Calculated properties

Calculations on NiSnBi2 [P3m1] with WC yield a density of states N(E) averaged over approximately EF ± 0.4 eV of 0.633 states/eV per atom.
With DFT-HSE06, we obtain for ScSb [P63/mmc] a density of states N(E) averaged over approximately EF ± 0.4 eV of 0.139 states/eV per atom.
Calculations on MoSi2-type Ti2Zn [I4/mmm] with DFT-r2SCAN yield a density of states N(E) averaged over approximately EF ± 0.4 eV of 0.777 states/eV per atom.
Calculations on ordered LaGe₀.₂₅Si₀.₇₅ [#25] with HSE12s+SOC yield a density of states N(E) averaged over approximately EF ± 0.4 eV of 0.666 states/eV per atom.